Relaxed structures from a DFT study of CH3 adsorbed on Si-terminated CoSi2(111) precovered with 3.4 (EtCp) per nm²

They can include metastable forms and reference structures, such as a clean host or a free molecule. Learned potentials proposed many of the starting structures, and made any amorphous part.

A slab (C36Co48H48Si96), relaxed in rev-vdW-DF2 with the first 72 atoms held:
228
Lattice="13.1029 0 0 -6.5515 11.3475 0 0 0 30" pbc="T T F"
Si 4.368 0 6
Si 10.919 0 6
Si 1.092 1.891 6
Si 7.643 1.891 6
Si -2.184 3.783 6
Si 4.368 3.783 6
Si 1.092 5.674 6
Si 7.643 5.674 6
Si -2.184 7.565 6
Si 4.368 7.565 6
Si -5.46 9.456 6
Si 1.092 9.456 6
Co 2.184 0 6.772
Co 8.735 0 6.772
Co -1.092 1.891 6.772
Co 5.46 1.891 6.772
Co 2.184 3.783 6.772
Co 8.735 3.783 6.772
Co -1.092 5.674 6.772
Co 5.459 5.674 6.772
Co -4.368 7.565 6.772
Co 2.184 7.565 6.772
Co -1.092 9.456 6.772
Co 5.459 9.456 6.772
Si 0 0 7.544
Si 6.551 0 7.544
Si 3.276 1.891 7.544
Si 9.827 1.891 7.544
Si 0 3.783 7.544
Si 6.551 3.783 7.544
Si -3.276 5.674 7.544
Si 3.276 5.674 7.544
Si 0 7.565 7.544
Si 6.551 7.565 7.544
Si -3.276 9.456 7.544
Si 3.276 9.456 7.544
Si 2.184 0 9.088
Si 8.735 0 9.088
Si -1.092 1.891 9.088
Si 5.46 1.891 9.088
Si 2.184 3.783 9.088
Si 8.735 3.783 9.088
Si -1.092 5.674 9.088
Si 5.459 5.674 9.088
Si -4.368 7.565 9.088
Si 2.184 7.565 9.088
Si -1.092 9.456 9.088
Si 5.459 9.456 9.088
Co 0 0 9.861
Co 6.551 0 9.861
Co 3.276 1.891 9.861
Co 9.827 1.891 9.861
Co 0 3.783 9.861
Co 6.551 3.783 9.861
Co -3.276 5.674 9.861
Co 3.276 5.674 9.861
Co 0 7.565 9.861
Co 6.551 7.565 9.861
Co -3.276 9.456 9.861
Co 3.276 9.456 9.861
Si 4.368 0 10.633
Si 10.919 0 10.633
Si 1.092 1.891 10.633
Si 7.643 1.891 10.633
Si -2.184 3.783 10.633
Si 4.368 3.783 10.633
Si 1.092 5.674 10.633
Si 7.643 5.674 10.633
Si -2.184 7.565 10.633
Si 4.368 7.565 10.633
Si -5.46 9.456 10.633
Si 1.092 9.456 10.633
Si 13.095 0.005 12.166
Si 3.264 1.906 12.184
Si 9.802 1.883 12.181
Si 0.005 3.78 12.172
Si 6.539 3.783 12.166
Si -3.256 5.681 12.163
Si 3.283 5.656 12.176
Si 0.004 7.554 12.175
Si 6.564 7.57 12.178
Si 3.274 9.449 12.166
Si -3.252 9.471 12.174
Si -0.006 11.34 12.179
Co 1.084 1.889 12.948
Co 10.924 3.771 12.925
Co 7.657 5.67 12.918
Co -5.442 9.47 12.933
Co 4.38 0.039 12.951
Co 7.597 1.893 12.977
Co 4.372 3.765 13.002
Co 1.103 5.662 12.971
Co -2.168 7.569 12.971
Co 4.381 7.564 12.961
Co 1.088 9.448 12.956
Co 4.357 11.343 12.954
Si 8.746 3.783 13.63
Si 5.48 5.67 13.639
Si 2.19 7.56 13.641
Si 5.474 9.465 13.649
Si 2.176 11.343 13.64
Si 2.186 0.009 13.681
Si 12.004 1.882 13.693
Si 2.176 3.772 13.71
Si -1.095 5.666 13.668
Si -4.353 7.572 13.677
Si -1.101 9.465 13.697
Si 5.441 1.9 13.811
Si -2.13 3.76 15.241
Si 7.706 5.664 15.205
Si -5.408 9.462 15.24
Si 4.378 0.037 15.256
Si 1.015 1.877 15.267
Si 7.548 1.929 15.284
Si 1.094 5.679 15.343
Si 4.339 7.547 15.308
Si 1.062 9.426 15.296
Si 4.361 11.295 15.283
Si 4.376 3.77 15.351
Si -2.201 7.573 15.353
Co 8.672 0.025 15.895
Co 8.775 3.773 15.894
Co -1.094 5.658 15.928
Co 5.516 5.662 15.89
Co 2.175 7.571 15.889
Co 5.502 9.433 15.912
Co 11.961 1.836 16.04
Co 2.161 3.776 15.99
Co 8.72 7.558 15.966
Co -1.135 9.487 15.976
Co -4.336 11.325 15.967
Co 5.42 1.908 16.302
Si 9.777 1.883 16.493
Si 6.569 7.551 16.512
Si 3.126 1.88 16.608
Si -0.02 11.304 16.609
Si -0.018 3.802 16.748
Si 6.649 3.868 16.735
Si -3.247 5.64 16.747
Si 3.33 5.666 16.736
Si 3.28 9.489 16.674
Si -0.013 7.578 16.769
Si -6.483 11.296 16.753
Si -3.284 9.462 16.868
C 8.13 7.474 17.979
C 11.755 1.72 18.096
C 5.373 2.562 18.262
C 5.805 1.179 18.445
C 8.955 6.25 18.431
H 4.369 2.895 18.54
C -0.691 3.038 18.498
H 7.164 7.402 18.543
C -4.231 8.702 18.517
C 12.705 0.601 18.56
H 10.764 1.601 18.575
C 3.282 9.795 18.556
H 5.063 0.413 18.7
C 6.514 3.446 18.674
H 8.322 5.386 18.68
C 3.393 6.01 18.672
H -1.371 7.553 18.65
C -0.261 7.586 18.713
H 2.971 10.836 18.731
H 2.441 6.575 18.753
H 4.833 7.768 18.794
H -4.913 9.525 18.782
H -1.39 3.8 18.881
H 4.28 9.649 18.991
C 7.102 1.247 19.135
H 2.568 9.127 19.057
H 5.666 11.12 19.099
H 9.463 3.378 19.187
H 6.269 4.37 19.209
H 0.071 5.4 19.25
C 4.524 6.814 19.211
H -0.049 9.795 19.198
H 2.336 0.064 19.35
C 7.509 2.545 19.279
C 0.625 1.299 19.387
C 0.413 2.639 19.389
H 7.652 0.371 19.477
H 2.625 4.035 19.462
C 0.206 6.44 19.533
C 0.152 8.77 19.506
C 3.341 4.841 19.579
C -3.389 6.79 19.582
C -3.459 8.146 19.666
C 8.746 3.037 19.962
H 0.999 3.357 19.96
C 1.696 0.552 20.111
H 6.564 8.587 20.212
H -2.823 6.155 20.268
C 5.041 6.207 20.321
H 9.701 1.103 20.365
H -2.113 9.66 20.355
H 3.162 2.122 20.485
H 8.49 3.948 20.534
C 4.295 4.97 20.539
C 0.79 6.912 20.669
C 0.752 8.37 20.666
H -5.332 11.072 20.671
C -2.913 9.01 20.759
C 9.416 2.026 20.892
H 7.114 6.174 20.872
C 2.574 1.38 21.045
H -3.716 9.699 21.07
C 6.175 6.667 21.194
C 6.394 8.18 21.221
H 10.332 2.449 21.331
H 4.497 4.263 21.347
H 3.347 9.371 21.286
H 1.237 6.302 21.457
H 1.024 10.297 21.544
H 3.286 0.734 21.58
H 5.521 8.696 21.644
H 8.741 1.741 21.713
H -1.578 7.576 21.723
H 1.973 1.917 21.795
H 7.276 8.435 21.828
C 1.229 9.241 21.79
C -2.404 8.252 21.982
C 2.715 9.065 22.13
H 5.997 6.305 22.222
H -3.211 7.651 22.43
H 2.95 8.012 22.352
H -2.039 8.953 22.746
H 0.63 9.014 22.691
H 2.992 9.669 23.006

A slab (C36Co48H48Si96), relaxed in rev-vdW-DF2 with the first 72 atoms held:
228
Lattice="13.1029 0 0 -6.5515 11.3475 0 0 0 30" pbc="T T F"
Si 4.368 0 6
Si 10.919 0 6
Si 1.092 1.891 6
Si 7.643 1.891 6
Si -2.184 3.783 6
Si 4.368 3.783 6
Si 1.092 5.674 6
Si 7.643 5.674 6
Si -2.184 7.565 6
Si 4.368 7.565 6
Si -5.46 9.456 6
Si 1.092 9.456 6
Co 2.184 0 6.772
Co 8.735 0 6.772
Co -1.092 1.891 6.772
Co 5.46 1.891 6.772
Co 2.184 3.783 6.772
Co 8.735 3.783 6.772
Co -1.092 5.674 6.772
Co 5.459 5.674 6.772
Co -4.368 7.565 6.772
Co 2.184 7.565 6.772
Co -1.092 9.456 6.772
Co 5.459 9.456 6.772
Si 0 0 7.544
Si 6.551 0 7.544
Si 3.276 1.891 7.544
Si 9.827 1.891 7.544
Si 0 3.783 7.544
Si 6.551 3.783 7.544
Si -3.276 5.674 7.544
Si 3.276 5.674 7.544
Si 0 7.565 7.544
Si 6.551 7.565 7.544
Si -3.276 9.456 7.544
Si 3.276 9.456 7.544
Si 2.184 0 9.088
Si 8.735 0 9.088
Si -1.092 1.891 9.088
Si 5.46 1.891 9.088
Si 2.184 3.783 9.088
Si 8.735 3.783 9.088
Si -1.092 5.674 9.088
Si 5.459 5.674 9.088
Si -4.368 7.565 9.088
Si 2.184 7.565 9.088
Si -1.092 9.456 9.088
Si 5.459 9.456 9.088
Co 0 0 9.861
Co 6.551 0 9.861
Co 3.276 1.891 9.861
Co 9.827 1.891 9.861
Co 0 3.783 9.861
Co 6.551 3.783 9.861
Co -3.276 5.674 9.861
Co 3.276 5.674 9.861
Co 0 7.565 9.861
Co 6.551 7.565 9.861
Co -3.276 9.456 9.861
Co 3.276 9.456 9.861
Si 4.368 0 10.633
Si 10.919 0 10.633
Si 1.092 1.891 10.633
Si 7.643 1.891 10.633
Si -2.184 3.783 10.633
Si 4.368 3.783 10.633
Si 1.092 5.674 10.633
Si 7.643 5.674 10.633
Si -2.184 7.565 10.633
Si 4.368 7.565 10.633
Si -5.46 9.456 10.633
Si 1.092 9.456 10.633
Si 6.545 0.014 12.174
Si 3.247 1.913 12.171
Si 9.837 1.881 12.168
Si 0.007 3.786 12.177
Si 6.546 3.804 12.17
Si -3.242 5.649 12.185
Si 3.274 5.676 12.173
Si -0.016 7.565 12.169
Si 6.556 7.556 12.175
Si -3.266 9.445 12.162
Si 3.282 9.472 12.17
Si 6.556 11.323 12.181
Co 4.35 0.014 12.916
Co 7.646 1.908 12.925
Co 1.086 5.677 12.938
Co 7.676 5.694 12.941
Co 4.37 7.57 12.946
Co 1.087 9.468 12.947
Co 10.939 0.012 13.002
Co 1.046 1.89 12.961
Co -2.152 3.74 12.967
Co 4.356 3.794 12.969
Co -2.198 7.554 12.99
Co -5.43 9.418 12.962
Si 2.176 0.003 13.638
Si 8.734 0.017 13.645
Si 2.181 7.57 13.625
Si 5.473 9.448 13.644
Si -1.106 9.472 13.629
Si 5.452 1.908 13.682
Si 2.179 3.784 13.701
Si 8.748 3.781 13.655
Si -1.087 5.661 13.698
Si 5.472 5.672 13.676
Si 12.004 1.875 13.82
Si -4.352 7.553 13.79
Si 4.33 0.06 15.204
Si 7.6 1.932 15.222
Si 7.665 5.7 15.24
Si 10.888 0.019 15.343
Si 1.034 1.937 15.271
Si 10.936 3.716 15.279
Si 1.105 5.684 15.273
Si 4.347 7.544 15.285
Si -2.204 7.578 15.33
Si -5.38 9.415 15.263
Si 1.082 9.422 15.292
Si 4.359 3.775 15.35
Co 8.684 0.015 15.903
Co 2.17 0.065 15.907
Co 8.713 3.797 15.929
Co 5.497 5.662 15.945
Co 2.181 7.554 15.87
Co 5.503 9.438 15.897
Co -1.14 9.507 15.877
Co 5.442 1.879 15.984
Co 2.157 3.778 15.985
Co -1.083 5.664 15.979
Co 11.982 1.881 16.33
Co -4.343 7.547 16.263
Si 6.522 0.007 16.513
Si -6.491 11.27 16.505
Si 9.883 5.554 16.576
Si 6.515 7.537 16.574
Si 0.034 3.838 16.666
Si -0.045 7.616 16.707
Si 3.284 9.464 16.683
Si -3.259 9.596 16.726
Si 3.233 1.915 16.826
Si 9.666 1.893 16.755
Si 6.569 3.8 16.794
Si 3.304 5.69 16.772
C 5.699 1.323 18.005
C -3.738 7.803 18.22
C 11.432 1.339 18.285
C 6.397 2.615 18.448
C 7.954 7.463 18.388
H 11.681 0.291 18.463
C 4.253 1.428 18.519
H -2.94 7.105 18.493
H 6.17 0.481 18.572
C -0.74 2.409 18.556
H 3.734 4.41 18.627
H 7.676 6.428 18.623
C 0.184 7.854 18.633
C 3.513 9.462 18.585
C 10.07 1.825 18.701
H 0.321 2.215 18.738
H 7.457 2.458 18.689
C 3.442 5.475 18.724
H 1.157 7.32 18.713
C -3.566 9.23 18.654
H 3.818 0.459 18.803
H 4.588 9.391 18.802
H 1.01 9.969 18.765
H 3.015 8.599 19.045
H 3.118 10.381 19.04
H 1.385 0.356 19.129
C 7.344 8.6 19.091
H 9.396 1.113 19.194
H 5.503 6.286 19.2
C 0.34 9.224 19.188
H -2.653 9.483 19.207
C -4.856 9.613 19.248
C -1.475 3.441 19.278
H 8.545 4.287 19.256
H 1.265 5.135 19.267
C 10.303 3.111 19.381
H 6.309 8.613 19.43
C 2.21 5.608 19.532
H -1.102 6.184 19.453
C 4.46 6.216 19.504
C 4.358 2.426 19.621
C 5.549 3.082 19.56
C -0.766 7.209 19.566
H -1.007 4.333 19.688
C -5.081 10.928 19.917
C 9.204 3.875 20.048
H 2.299 2.396 20.219
H 5.813 3.925 20.205
H 7.512 0.493 20.257
C -0.391 9.346 20.335
H 5.877 10.762 20.331
H -2.974 5.819 20.418
H -4.167 11.187 20.478
C 3.28 2.683 20.637
H 8.574 3.159 20.607
C 2.483 6.355 20.64
C 3.892 6.723 20.64
C -1.086 8.082 20.559
H 3.222 3.763 20.84
C -6.285 10.988 20.854
H -1.364 11.152 20.944
C 9.646 5.005 20.975
C -0.492 10.539 21.241
C 7.303 0.08 21.256
H 0.164 0.645 21.292
H 6.639 7.033 21.258
H 1.768 6.638 21.416
H -1.757 7.888 21.399
H 4.631 8.581 21.413
H 8.778 5.435 21.496
H 1.638 10.859 21.576
H 10.356 4.644 21.735
C 4.557 7.522 21.726
H 6.926 10.264 21.676
H 3.538 0.87 21.864
H 7.169 0.935 21.937
C 3.507 1.963 21.975
C 5.947 7.005 22.112
H -0.713 10.193 22.265
H 4.462 2.277 22.422
H 5.888 5.964 22.466
H 3.905 7.524 22.616
H 2.7 2.207 22.683
H 6.388 7.616 22.914

A slab (C36Co48H48Si96), relaxed in rev-vdW-DF2 with the first 72 atoms held:
228
Lattice="13.1029 0 0 -6.5515 11.3475 0 0 0 30" pbc="T T F"
Si 4.368 0 6
Si 10.919 0 6
Si 1.092 1.891 6
Si 7.643 1.891 6
Si -2.184 3.783 6
Si 4.368 3.783 6
Si 1.092 5.674 6
Si 7.643 5.674 6
Si -2.184 7.565 6
Si 4.368 7.565 6
Si -5.46 9.456 6
Si 1.092 9.456 6
Co 2.184 0 6.772
Co 8.735 0 6.772
Co -1.092 1.891 6.772
Co 5.46 1.891 6.772
Co 2.184 3.783 6.772
Co 8.735 3.783 6.772
Co -1.092 5.674 6.772
Co 5.459 5.674 6.772
Co -4.368 7.565 6.772
Co 2.184 7.565 6.772
Co -1.092 9.456 6.772
Co 5.459 9.456 6.772
Si 0 0 7.544
Si 6.551 0 7.544
Si 3.276 1.891 7.544
Si 9.827 1.891 7.544
Si 0 3.783 7.544
Si 6.551 3.783 7.544
Si -3.276 5.674 7.544
Si 3.276 5.674 7.544
Si 0 7.565 7.544
Si 6.551 7.565 7.544
Si -3.276 9.456 7.544
Si 3.276 9.456 7.544
Si 2.184 0 9.088
Si 8.735 0 9.088
Si -1.092 1.891 9.088
Si 5.46 1.891 9.088
Si 2.184 3.783 9.088
Si 8.735 3.783 9.088
Si -1.092 5.674 9.088
Si 5.459 5.674 9.088
Si -4.368 7.565 9.088
Si 2.184 7.565 9.088
Si -1.092 9.456 9.088
Si 5.459 9.456 9.088
Co 0 0 9.861
Co 6.551 0 9.861
Co 3.276 1.891 9.861
Co 9.827 1.891 9.861
Co 0 3.783 9.861
Co 6.551 3.783 9.861
Co -3.276 5.674 9.861
Co 3.276 5.674 9.861
Co 0 7.565 9.861
Co 6.551 7.565 9.861
Co -3.276 9.456 9.861
Co 3.276 9.456 9.861
Si 4.368 0 10.633
Si 10.919 0 10.633
Si 1.092 1.891 10.633
Si 7.643 1.891 10.633
Si -2.184 3.783 10.633
Si 4.368 3.783 10.633
Si 1.092 5.674 10.633
Si 7.643 5.674 10.633
Si -2.184 7.565 10.633
Si 4.368 7.565 10.633
Si -5.46 9.456 10.633
Si 1.092 9.456 10.633
Si 6.548 0.013 12.177
Si 3.266 1.914 12.166
Si 9.834 1.884 12.167
Si 0.001 3.784 12.172
Si 6.549 3.806 12.172
Si -3.252 5.667 12.183
Si 3.265 5.67 12.176
Si -0.016 7.561 12.174
Si 6.551 7.56 12.178
Si -3.268 9.451 12.165
Si 3.269 9.456 12.166
Si 6.556 11.327 12.183
Co 4.356 0.016 12.923
Co 1.077 1.893 12.936
Co 7.643 1.911 12.931
Co -2.173 3.768 12.948
Co 7.672 5.702 12.945
Co 4.364 7.562 12.948
Co 4.362 3.795 12.975
Co 1.08 5.676 12.971
Co -2.2 7.562 12.996
Co -5.431 9.424 12.973
Co 1.084 9.466 12.959
Co 4.369 11.339 12.96
Si 2.178 0.013 13.646
Si 2.179 7.568 13.639
Si 5.463 9.449 13.635
Si -1.106 9.473 13.63
Si 8.735 0.016 13.658
Si 5.458 1.909 13.69
Si 12.006 1.877 13.712
Si 2.179 3.778 13.691
Si 8.746 3.786 13.656
Si -1.095 5.662 13.704
Si 5.47 5.673 13.682
Si -4.353 7.557 13.8
Si 4.322 0.064 15.211
Si 7.622 1.923 15.234
Si 7.668 5.702 15.245
Si 1.028 1.929 15.257
Si 10.954 3.705 15.267
Si 1.099 5.666 15.341
Si 4.344 7.536 15.287
Si -2.203 7.571 15.339
Si -5.377 9.408 15.279
Si 1.084 9.421 15.304
Si 4.321 11.315 15.298
Si 4.361 3.769 15.356
Co 2.163 0.048 15.917
Co 8.694 0.009 15.926
Co 8.712 3.797 15.928
Co 2.181 7.555 15.888
Co 5.513 9.416 15.886
Co -1.141 9.511 15.876
Co 5.45 1.879 15.988
Co 2.154 3.762 15.961
Co -1.086 5.658 15.981
Co 5.497 5.655 15.953
Co 11.974 1.814 16.085
Co -4.336 7.541 16.282
Si 6.526 0.009 16.512
Si 6.575 11.288 16.497
Si 9.889 5.541 16.583
Si 6.523 7.525 16.583
Si -0.052 7.615 16.714
Si 3.298 9.461 16.697
Si -3.255 9.587 16.735
Si 3.238 1.901 16.818
Si 9.731 1.917 16.755
Si 0.005 3.788 16.774
Si 6.577 3.791 16.797
Si 3.304 5.679 16.762
C 5.705 1.308 18.007
C 11.874 1.653 18.146
C -3.757 7.816 18.242
C 6.423 2.588 18.445
C 7.927 7.491 18.394
C 4.261 1.434 18.522
C -0.426 2.888 18.54
H -2.971 7.112 18.529
H 6.163 0.462 18.577
H 12.273 0.734 18.608
C 10.425 1.91 18.598
H 3.663 4.348 18.608
C 0.159 7.923 18.632
C 3.678 9.456 18.564
H 7.486 2.417 18.669
C 3.402 5.42 18.71
H 7.646 6.463 18.655
H 1.13 7.386 18.736
C -3.576 9.245 18.667
H 1.01 10.032 18.666
H 3.816 0.472 18.813
H 4.199 8.515 18.798
H 4.344 10.303 18.786
H 0.567 2.676 18.97
H 1.385 0.399 19.128
H 9.947 1.078 19.142
C 7.319 8.646 19.077
C 0.348 9.309 19.136
H 1.197 5.165 19.193
H 5.476 6.167 19.24
H -2.666 9.496 19.225
H 2.79 9.513 19.207
C -4.869 9.647 19.241
H 8.591 4.102 19.285
C 10.489 3.175 19.382
C -1.35 3.675 19.377
H 6.276 8.685 19.387
C 2.153 5.601 19.48
C 4.422 6.134 19.513
H -1.158 6.316 19.531
C 4.388 2.429 19.626
C 5.591 3.063 19.564
C -0.787 7.332 19.605
H -1.036 4.562 19.923
C -5.08 10.965 19.911
C 9.294 3.757 20.07
H 7.756 0.489 20.164
H 5.876 3.893 20.215
H 2.337 2.422 20.252
C -0.343 9.48 20.303
H 5.883 10.789 20.354
H -3.124 5.789 20.494
H -4.16 11.216 20.465
H 8.761 2.95 20.605
C 2.417 6.356 20.585
C 3.837 6.678 20.623
C -1.059 8.241 20.581
C 3.326 2.699 20.655
H 5.361 0.023 20.851
H 3.284 3.779 20.863
C -6.274 11.029 20.862
C 9.576 4.915 21.026
C 7.488 0.15 21.177
H 6.583 7.075 21.216
C -0.371 10.703 21.174
H 0.176 0.69 21.29
H 1.688 6.679 21.331
H -1.712 8.084 21.443
H 4.523 8.55 21.401
H 8.651 5.234 21.528
H 1.77 10.883 21.551
C 4.489 7.486 21.708
H 6.95 10.313 21.69
H 7.402 1.046 21.81
H 10.302 4.628 21.803
H 3.573 0.876 21.87
C 3.559 1.969 21.988
C 5.899 7.015 22.075
H -0.626 10.404 22.206
H 4.524 2.268 22.425
H 5.881 5.969 22.42
H 3.847 7.461 22.605
H 2.764 2.22 22.706
H 6.327 7.633 22.878

A slab (C36Co48H48Si96), relaxed in rev-vdW-DF2 with the first 72 atoms held:
228
Lattice="13.1029 0 0 -6.5515 11.3475 0 0 0 30" pbc="T T F"
Si 4.368 0 6
Si 10.919 0 6
Si 1.092 1.891 6
Si 7.643 1.891 6
Si -2.184 3.783 6
Si 4.368 3.783 6
Si 1.092 5.674 6
Si 7.643 5.674 6
Si -2.184 7.565 6
Si 4.368 7.565 6
Si -5.46 9.456 6
Si 1.092 9.456 6
Co 2.184 0 6.772
Co 8.735 0 6.772
Co -1.092 1.891 6.772
Co 5.46 1.891 6.772
Co 2.184 3.783 6.772
Co 8.735 3.783 6.772
Co -1.092 5.674 6.772
Co 5.459 5.674 6.772
Co -4.368 7.565 6.772
Co 2.184 7.565 6.772
Co -1.092 9.456 6.772
Co 5.459 9.456 6.772
Si 0 0 7.544
Si 6.551 0 7.544
Si 3.276 1.891 7.544
Si 9.827 1.891 7.544
Si 0 3.783 7.544
Si 6.551 3.783 7.544
Si -3.276 5.674 7.544
Si 3.276 5.674 7.544
Si 0 7.565 7.544
Si 6.551 7.565 7.544
Si -3.276 9.456 7.544
Si 3.276 9.456 7.544
Si 2.184 0 9.088
Si 8.735 0 9.088
Si -1.092 1.891 9.088
Si 5.46 1.891 9.088
Si 2.184 3.783 9.088
Si 8.735 3.783 9.088
Si -1.092 5.674 9.088
Si 5.459 5.674 9.088
Si -4.368 7.565 9.088
Si 2.184 7.565 9.088
Si -1.092 9.456 9.088
Si 5.459 9.456 9.088
Co 0 0 9.861
Co 6.551 0 9.861
Co 3.276 1.891 9.861
Co 9.827 1.891 9.861
Co 0 3.783 9.861
Co 6.551 3.783 9.861
Co -3.276 5.674 9.861
Co 3.276 5.674 9.861
Co 0 7.565 9.861
Co 6.551 7.565 9.861
Co -3.276 9.456 9.861
Co 3.276 9.456 9.861
Si 4.368 0 10.633
Si 10.919 0 10.633
Si 1.092 1.891 10.633
Si 7.643 1.891 10.633
Si -2.184 3.783 10.633
Si 4.368 3.783 10.633
Si 1.092 5.674 10.633
Si 7.643 5.674 10.633
Si -2.184 7.565 10.633
Si 4.368 7.565 10.633
Si -5.46 9.456 10.633
Si 1.092 9.456 10.633
Si 6.548 0.014 12.18
Si 13.08 0.002 12.182
Si 3.284 1.925 12.171
Si 9.824 1.881 12.165
Si 0.012 3.792 12.162
Si 6.558 3.764 12.172
Si 3.273 5.666 12.174
Si 9.809 5.677 12.182
Si 0.014 7.581 12.166
Si 6.546 7.555 12.171
Si 3.283 9.421 12.185
Si -3.283 9.481 12.162
Co 4.362 0.031 12.939
Co 1.095 1.9 12.938
Co -2.185 3.783 12.929
Co -2.187 7.579 12.94
Co 7.632 9.455 12.928
Co 7.655 1.873 12.973
Co 4.395 3.81 12.987
Co 1.091 5.685 12.981
Co 7.615 5.666 12.974
Co 4.386 7.526 12.966
Co 1.104 9.483 12.96
Co 4.327 11.326 12.967
Si 12.01 1.889 13.612
Si -1.101 5.684 13.63
Si 8.729 7.568 13.635
Si -1.098 9.477 13.61
Si 2.179 0.011 13.674
Si 5.467 1.907 13.705
Si 2.192 3.788 13.678
Si 8.745 3.779 13.658
Si 2.188 7.574 13.68
Si 5.454 9.437 13.682
Si 8.728 -0.001 13.803
Si 5.463 5.667 13.812
Si 4.274 0.06 15.249
Si -2.089 3.781 15.241
Si -5.445 9.478 15.213
Si 10.857 0.001 15.275
Si 1.162 1.919 15.284
Si 7.699 1.859 15.278
Si 4.413 3.833 15.324
Si 7.625 5.623 15.284
Si 1.138 5.661 15.344
Si 4.37 7.484 15.279
Si -2.16 7.582 15.265
Si 1.095 9.476 15.287
Co -1.032 1.859 15.86
Co 2.25 3.775 15.938
Co 8.821 3.751 15.925
Co -1.06 5.704 15.889
Co 2.188 7.602 15.948
Co 8.716 7.557 15.902
Co -1.111 9.495 15.855
Co 5.486 1.929 15.99
Co 5.443 9.436 15.978
Co -4.426 11.336 16.014
Co 8.717 0.013 16.295
Co 5.475 5.651 16.292
Si 6.417 0.016 16.535
Si -3.253 5.674 16.483
Si 6.509 11.322 16.543
Si 6.572 7.612 16.572
Si -3.259 9.424 16.649
Si 3.289 9.405 16.622
Si 9.971 1.944 16.717
Si 0.029 3.776 16.709
Si 0.01 7.593 16.749
Si 3.32 1.91 16.789
Si 6.68 3.706 16.75
Si 3.148 5.701 16.862
C -4.591 11.212 18.07
C 8.615 0.819 18.239
C 5.669 5.026 18.24
C 6.075 6.461 18.3
H 7.625 1.258 18.389
H -0.794 9.055 18.381
C 2.344 10.764 18.447
C 2.755 1.092 18.526
C -3.752 9.979 18.467
C -0.319 3.948 18.576
H 4.699 4.685 18.605
H 1.625 6.062 18.619
C -0.472 8.022 18.643
H 1.533 10.059 18.622
H -5.568 11.166 18.589
C 9.83 1.584 18.671
H -1.377 3.699 18.745
C 6.837 4.22 18.716
H -2.541 7.06 18.693
H 5.324 7.162 18.676
C 2.684 5.808 18.812
H -0.151 4.971 18.939
C 7.397 6.451 18.948
H -4.331 9.163 18.927
H 2.134 1.845 19.038
H -0.386 1.27 19.219
H 9.687 2.537 19.182
H 0.299 3.26 19.169
C 7.824 5.178 19.2
C -1.618 7.277 19.23
H 7.938 7.353 19.238
C 3.617 10.693 19.165
C 10.715 0.591 19.299
H 6.653 3.322 19.311
H 9.83 4.446 19.319
H 3.44 7.892 19.293
C -2.683 10.535 19.329
C 3.853 0.542 19.369
H 5.238 2.112 19.363
H 2.384 3.636 19.413
H 4.075 9.774 19.526
C 3.336 6.862 19.629
C 2.778 4.608 19.685
H 1.462 8.591 19.718
C 0.501 8.095 19.762
H -1.98 9.907 19.879
C 12 0.919 19.985
C 9.049 4.853 19.987
C 4.79 1.432 20.112
H 6.258 10.241 20.141
H 6.506 0.087 20.259
H 9.456 5.799 20.367
C -1.323 6.966 20.523
H 11.844 1.794 20.643
H 4.205 2.095 20.777
H 8.393 2.935 20.845
C 3.756 6.353 20.824
C 6.058 11.116 20.782
C 5.877 0.717 20.908
C 3.397 4.941 20.852
C -0.012 7.487 20.87
H 0.462 0.07 21.237
C 8.8 3.905 21.167
H -1.955 6.423 21.227
H 6.532 1.439 21.419
H 6.5 6.432 21.433
H 4.625 8.127 21.634
H 5.383 10.79 21.589
H 5.439 0.061 21.676
H 9.739 3.706 21.706
H 3.602 4.264 21.683
H 8.085 4.347 21.877
C 4.473 7.074 21.926
H 2.136 8.94 21.955
H 1.338 6.551 22.236
C 0.619 7.391 22.229
C 5.82 6.439 22.297
H 5.688 5.397 22.626
C 1.33 8.679 22.656
H 0.624 9.523 22.678
H 3.832 7.096 22.827
H -0.159 7.134 22.968
H 6.303 6.992 23.116
H 1.776 8.577 23.657
